Crystal & Symmetry & Case & Theory & Remark & Result \\
\hline
H diffusion toward the bulk at the tetragonal MoSi2(112) surface with Si termination & - & hydrogen coverage 1.2 nm⁻², from the most favorable site on the surface to the most favorable one at most 2.15 Å beneath it, neglecting quantum tunneling & r2SCAN+rVV10 + harmonic transition-state theory on rescaled rev-vdW-DF2 geometries and vibrations & not checked against measurements & log10 of the rate constant in s⁻¹ (200 °C) -6.9; log10 of the rate constant in s⁻¹ (300 °C) -3.4; log10 of the rate constant in s⁻¹ (400 °C) -0.9 \\
the aqueous equilibrium C4H3O4⁻ ⇌ C4H2O4²⁻ + H⁺ & - & ligand, in any protonation state: maleate & r2SCAN-D4/SMD//B3LYP-D4 with 12 explicit outer waters & the method's mean absolute error on like measurements is 2.0 log units & pKa at 25 °C 3.6 \\
Co & P6_3/mmc, hexagonal & stretched along [2-1-10] with all other stress components relaxed to a constant 2 GPa hydrostatic tension, stress and strain in excess of their hydrostatic values & DFT (PBEsol) & - & true tensile stress (at 1% tensile strain) 2.87 GPa; true tensile stress (at 2.5% tensile strain) 6.56 GPa; true tensile stress (at 5% tensile strain) 10.8 GPa; true tensile stress (at 6.2% tensile strain) 12.1 GPa; true tensile stress (at 7.5% tensile strain) 12.8 GPa; true tensile stress (at 8.4% tensile strain) 12.8 GPa \\
La2Ir3Ge5 & Ibam & r2SCAN structure, axes c < a < b & r2SCAN + spin-orbit coupling + Boltzmann transport with a constant relaxation time & the same calculation in r2SCAN missed its lab check on Hall coefficients for a constant mean free path & ordinary weak-field Hall coefficient at 295 K (negative if electron-like) (field along a) 4.59 ×10⁻¹⁰ m³/C; ordinary weak-field Hall coefficient at 295 K (negative if electron-like) (field along b) 4.57 ×10⁻¹⁰ m³/C; ordinary weak-field Hall coefficient at 295 K (negative if electron-like) (field along c) 22.1 ×10⁻¹⁰ m³/C; ordinary weak-field Hall coefficient at 295 K (negative if electron-like) (averaged over directions) 10.4 ×10⁻¹⁰ m³/C \\